DFT results

## gaseous Rh(SiHCl2)Cl2
ωB97M-V//ωB97X-D3(BJ) results
remark: a ground state's spin is unsure
spin multiplicity of the ground state: 1

## α-GaN, cadmium–aluminum defect pair (Cd_Ga–Al_Ga), charge 0, spin 1/2, about Cs symmetry, nucleus: Ga with 4 N at 1.93 to 1.95 Å, 1.94 Å from the atom with the most spin, mean of 2 alike
r2SCAN on HSE06 geometries results
remark: the isotropic part lacks core polarization; in a test radical the isotropic part was over 25% off the all-electron value
isotropic hyperfine parameter a(⁶⁹Ga): -77.4 MHz
axial hyperfine coupling constant b of ⁶⁹Ga (with A∥ = a + 2b): 1.77 MHz

## free-standing wz-ZnO(10-10) (bulk space group P6_3mc, thickness of 6 cation layers), 2×1 supercell, non-passivated, 1 In_Zn and 1 N_O in each 34 Å² cell, dopants placed in the second cation layer
r2SCAN+rVV10 results
remark: not checked against measurements
⟨ECoN⟩ of In: 4.0
average length of the bonds formed by indium: 2.089 Å
mean net atomic charge of In from Bader analysis: 1.72 e
⟨N_cat⟩ of N: 4
average length of the bonds formed by nitrogen: 1.970 Å
mean net atomic charge of N from Bader analysis: -1.50 e

## near-interfacial O_i defect in an a-HfO2/a-InGaZnO4 stack, 1.6 Å from interface 1 on the amorphous InGaZnO4 side, bonds to 1 In, 1 O, 1 Zn in charge state 0 and to 1 Hf, 1 In, 1 Zn in charge state -2
TASK results
remark: one site in one model; includes a wider rearrangement of the stack; not converged with the cell's size; the same calculation in HSE06 missed its lab check
(0/-2) charge transition level above the VBM of amorphous InGaZnO4: 1.18 eV

## α-cristobalite SiO2(101) at a hydroxyl coverage of 4.9 nm⁻² (one OH per silanol Si), reaction O-AlMe(OiPr)* + N2H4 → O-Al(OiPr)(NHNH2)* + CH4 (co-reactant's ligand exchange; following O-H* + AlMe2(OiPr) → O-AlMe(OiPr)* + CH4; the grafted Al is bonded to one O and one OH of the surface), calculated in a cell of 1.63 square nanometers
HSE06-D3(BJ)//r2SCAN+rVV10 results
calculated gap between the highest occupied and lowest unoccupied levels of the unreacted thin slab (surface states included): 6.22 eV
position of the slab's highest filled level on the vacuum scale prior to the reaction step: -7.50 eV
vacuum-aligned lowest empty level of the slab before the surface reaction: -1.28 eV
calculated transition-state bandgap of the thin slab with surface states included: 5.82 eV
calculated final-state band gap E_g of the thin slab (with surface states, without any gas-phase product): 4.96 eV
highest occupied level of the slab relative to the vacuum level after the reaction and removal of any gaseous product: -6.07 eV

## amorphous SiOₓ with x = 1.5 (modelled as Si44O66), reaction Si-O + NH3 → Si-NH2 + H-O of one molecule with one Si-O bond, at one 1.63 Å bond picked for a low transition state, with the attacked Si bonded to 3 O and 1 Si, and the leaving O to 2 Si at an angle of 157° to the bond
r2SCAN+rVV10 results
remark: this method missed its lab check on reaction energies; the glass is a bond-switching model
reaction Gibbs energy at 25 °C and 1 bar partial pressure of each gas: 1.10 eV
reaction Gibbs energy at 400 °C and 1 bar partial pressure of each gas: 1.73 eV
reaction Gibbs energy at 900 °C and 1 bar partial pressure of each gas: 2.51 eV

## aqueous complexation [Ag(C3H2O4)(H2O)2]⁻ + C3H2O4²⁻ = [Ag(C3H2O4)2]³⁻ + 2 H2O, ligand, in any protonation state: malonate
ωB97M-V/SMD//B3LYP-D4 with no outer waters results
remark: this method missed its lab check; the method's mean absolute error on like measurements is 9.3 log units
log stability constant (log₁₀ K) at 25 °C: 2.9
standard Gibbs free energy of reaction at 25 °C: -16.4 kJ mol⁻¹

## one Br atom on free-standing graphene with a four-atom hole (one C and its three neighbours) whose 6 rim atoms each carry one H, where it lands
HSE06-D3(BJ) on r2SCAN+rVV10 geometries results
total m_spin: 1 μ_B

## additional iridium atom in the amorphous Ta3N5 matrix, charge state +1, E_F at midgap, averaged over the lowest-energy site of each cell
r2SCAN+rVV10 on r2SCAN geometries results
remark: not checked against measurements; a learned potential made the glass
dissolution energy relative to bulk Ir: 0.20 eV
incorporation energy relative to an isolated Ir atom: -7.38 eV

## bare monoclinic-phase ZrO2 (-111) substrate, Cl atom (in CH3Cl2Si; bonded to Si, and to Zr of the surface; one of 2 alike) of reacted SiMeCl3 (split into CH3Cl2Si (on O and Zr) and Cl (on Zr)), adsorbate coverage of 0.75 per nm²
r2SCAN ΔSCF on r2SCAN+rVV10 geometries results
remark: its lab check passed, but had no case like this; other products may be lower
Cl 2p3/2 BE (vs. E_vac of the adsorbate-free surface, one-point calibration to experiment): 205.38 eV

## monoclinic HfO2 in P21/c, zirconium–nitrogen defect pair (Zr_Hf–N_O), defect charge -1, O site with CN = 4, host d(O–Hf) = 2.14–2.25 Å
r²SCAN results
remark: such values missed their lab check
O 1s binding-energy shift from the defect-free crystal in the initial-state approximation (average of 2 atoms 3.9 Å from the defect center): -0.23 eV
initial-state O 1s core-level binding energy shift relative to the pristine crystal for an atom 4.1 Å from the defect center: -0.31 eV
initial-state O 1s core-level binding energy shift relative to the pristine crystal for an atom 4.7 Å from the defect center: -0.33 eV

## amorphous In-Ga-Zn oxide (In:Ga:Zn = 3:2:1), O atom (neighbours Zn at 2.08 Å (which has 4 O), In at 2.15 Å (6 O), In at 2.18 Å (6 O), In at 2.23 Å (6 O); 2.7 Å from the defect) at an O vacancy (charge +2; the missing O was bonded to 1 Ga and 3 Zn; nearest metals Zn at 2.4 Å, Zn at 2.5 Å, Zn at 2.6 Å, Ga at 2.7 Å and In at 3.1 Å)
r2SCAN with half a core hole results
remark: such values missed their lab check; a learned potential made the glass
ΔE_onset (O K-edge XAS, relative to the same atom without the defect): 0.10 eV
O K-edge XANES centroid shift (same atom, with defect minus without): -0.11 eV

## GaSb in F-43m, O interstitial at the Sb-core 30° Shockley partial dislocation, Burgers vector 1/6⟨112⟩, line along ⟨110⟩, glide plane (111), core structure: glide set, with its core atoms paired along the line, one defect per 17.3 Å of line
r²SCAN results
remark: this method missed its lab check in Si
E_b to the dislocation (q = 0, E_b > 0 attractive): 0.61 eV

## TiAlN2 in I41/amd, V on Al's site, an ordered alloy
RPBE on r2SCAN geometries results
atomic magnetic moment of vanadium: 0 μ_B

## MoC in P-6m2, vacancy-mediated migration of cadmium, Mo sublattice, paired with V_Mo, rich limits at the elemental references or the onset of spontaneous vacancy formation, other compounds not considered
optB86b-vdW on r2SCAN geometries results
remark: the same calculation in r2SCAN missed its lab check; diffusion in real samples may be far faster
diffusion activation energy at the equilibrium vacancy concentration under Mo-rich conditions: 8.86 eV
diffusion activation energy at the equilibrium vacancy concentration under C-rich conditions: 8.41 eV

## 4H-SiC, sulfur–carbon defect pair (S_C–C_Si), 4H polytype, charge 0, on the C site with 4 Si at 1.88 to 1.90 Å and the Si site with 4 C at 1.88 to 1.89 Å, atom: Si with 3 C at 1.85 Å and 1 S at 2.14 Å, 2.1 Å from the defect
HSE06 ΔSCF on r2SCAN geometries results
remark: such values missed their lab check; the frozen core may make Si's shifts 10 to 20% too large
silicon 2p core-electron binding energy minus its value at the same site in the defect-free lattice: 0.48 eV
Si 2p XPS chemical shift vs. the mean of all silicon sites in the defect-free crystal: 0.50 eV

## CH3C(O)OOH + GeF(OH)2(GeH3) → CH3COOH + GeF(OH)2(OGeH3) (in water), undissociated species, c = 1 mol/L, pure H2O as implicit solvent only
PBE0-D3(BJ)/SMD//B3LYP-D4 results
remark: checked against only a few measurements
change in Gibbs energy on reaction at 25 °C: -339.2 kJ mol⁻¹

## gas-phase ligand exchange between AlF3 and SiH(CH3)3 to form AlHF2 and SiF(CH3)3
ωB97M-V//ωB97X-D3(BJ) results
remark: not checked against measurements; the saddle lies below the separated products
activation enthalpy ΔH‡ at 298 K for the singlet pathway from isolated reactants: 6.0 kJ mol⁻¹

## the reaction Ni(CH3C(O)CHC(CH2)O)* → Ni* + CH3C(O)CHC(CH2)O* on Al-terminated NiAl(100)
rev-vdW-DF2 results
remark: this method puts whole depositions too far uphill
ΔE of reaction with adsorbates at infinite separation: -0.36 eV

## reaction MoH2(EtCp)2* → MoH(EtCp)2* + H* on Mo(110) precovered with 9.1 NH per nm², 1.75 nm² of surface per periodic cell
rev-vdW-DF2 results
remark: this method missed its lab check on clean surfaces' barriers; the layer has a lower arrangement that the search missed; the barrier may be far too high, as the path may not begin at the reactant's lowest pose
apparent activation barrier, referenced to the gas-phase reactant: -2.07 eV
TS energy shift, covered minus clean surface, gas-referenced: 2.55 eV

## gas-phase dissociative electron attachment e⁻ + ZrH(vinyl)3 → Zr(vinyl)3⁻ (rearranged) + H
r2SCAN-D4//ωB97X-D3(BJ) results
remark: not checked against measurements; a ground state's spin is unsure
thermodynamic threshold (T = 0 K): 2.50 eV

## fourth transition state in the aqueous cleavage of the Si-C bond of SiF3-CH2SiH3 (a cluster model of SiC or SiCO) by NH2O⁻, 3 further explicit waters, etchant at 1 mol/L, associative path; at this point: H transfer
ωB97M-V/SMD//B3LYP-D4 results
Si-C WBO (bond to leaving group): 0.66
IAO charge on the central Si atom: 1.80 e
IAO charge on the leaving C: -1.11 e

## otherwise clean Si(001)-2×1, reaction SiH2Cl* → SiHCl* + H* (decomposition of an adsorbed fragment; the group's H moves to a surface Si atom that is three or more bonds from its site, and its Si atom bonds to a surface Si atom that is two bonds from its site) at the two atoms of one dimer (Si-SiH2Cl and Ge-Cl), 2.36 nm² cell
rev-vdW-DF2//r2SCAN+rVV10 results
remark: not checked against measurements; a bare dimer is flat rather than buckled in some state; the reference surface relaxed to a lower form
ΔE_rxn: -0.26 eV

## F-43m phase of BAs with Ge-for-B substitution at 6.25% of the B positions (doping level 2.3×10²¹ cm⁻³), regularly spaced neutral dopants, constrained to the pristine r2SCAN cell, no SO coupling
TASK on r2SCAN geometries results
remark: not checked against measurements; the Fermi level is uncertain
electron Fermi energy referenced to the conduction band edge: 0.462 eV

## theta-Al2O3, vacancy–nitrogen defect pair (V_Al–N_O), charge +1, spin 1/2, on the Al site with 4 O at a mean 1.77 Å and the O site with 3 Al at a mean 1.83 Å, about C1 symmetry, nucleus: O with 3 Al at 1.76 to 1.89 Å, 2.48 Å from the atom with the most spin
DD-PBE0 on HSE06 geometries results
¹⁷O A_iso: -4.83 MHz
¹⁷O anisotropic HFCC A_aniso (A∥ = A_iso + 2A_aniso): -1.90 MHz
¹⁷O quadrupole coupling constant: 3.03 MHz
net spin within the atom's Voronoi cell: 0.008 electrons

## HNEtMe adsorbed on Si(111), with one H on each top Si atom, molecularly adsorbed at 0.87 per nm²
r2SCAN+rVV10 results
net QTAIM charge of the adsorbate: 0.00 e
adsorbate-induced shift of the vacuum level: -0.33 eV

## polar Pca2_1 Hf0.5Zr0.5O2(001) slab between the Ti faces of two TiN(111) electrodes shorted together, 8 cation planes thick, ordered alloy, rock-salt TiN strained to fit the film, single domain, polarization counted from cubic fluorite, with Al in place of all the outermost cations and 1/2 O removed for each outermost cation at its top interface, polarized away from the top interface, at the interface that the polarization points away from
r2SCAN+rVV10 results
remark: not checked against measurements; the film became distorted at an interface; the film reconstructed here
d_int (last cation plane of the film to first plane of the electrode): 2.70 Å
vertical buckling in the electrode's terminating layer at the interface: 0.21 Å
Bader charge per unit area of the electrode half nearer the interface: 5.58 e/nm²
Bader atomic charge averaged over the film's outermost O atoms: -1.52 e
maximum protrusion of film oxygen beyond the film's outermost cations: 1.56 Å

## sphalerite ZnSe, vacancy on the selenium sublattice (V_Se), net magnetization 1 μB (q = +1), 0 μB (q = 0)
r²SCAN results
remark: one charge is never the lowest (negative U)
mass-weighted lattice relaxation ΔQ between the +1 and 0 charge states: 13.06 amu^½ Å
largest atomic displacement between the +1 and 0 charge states: 0.96 Å

## InAlP2 (P-4m2) with Si on 6.25% of the Al sites (6.8×10²⁰ cm⁻³), ordered alloy, periodic array of neutral dopants, at the undoped r2SCAN lattice, no spin-orbit coupling
HSE06 on r2SCAN geometries results
remark: not checked against measurements
number of conduction electrons per impurity atom: 1
calculated bandgap of the undoped material: 2.267 eV

## alpha-quartz GeO2 in P3121, Rh on Ge's site
DD-RSH-CAM results
d_NN(Rh–O) at q = +5: 1.71 Å
Rh off-site displacement, q = +5: 1.99 Å
d_NN(Rh–O) at q = +4: 1.82 Å
Rh off-site displacement, q = +4: 1.99 Å
d_NN(Rh–O) at q = +1: 1.75 Å
Rh off-site displacement, q = +1: 0.27 Å

## zircon-type ZrSiO4, substitutional boron impurity at the silicon site (B_Si)
DD-RSH-CAM results
d_NN(B–O) at q = -1: 1.50 Å
B off-site displacement, q = -1: 0.01 Å

## decomposition of Si2H6* to SiH3SiH2* + H* over silicon-terminated tetragonal MoSi2(112) with preadsorbed fluorine (16.9 atoms/nm²), 1.24 nm² of surface per periodic cell
r2SCAN+rVV10//rev-vdW-DF2 results
remark: not checked against measurements; the surface itself rearranges; the layer rearranges into a higher form than its reference, and a lower one may exist; the layer has a lower arrangement that the search missed; may include a further rebuilding of the surface
ΔE of reaction with adsorbates at infinite separation: 0.37 eV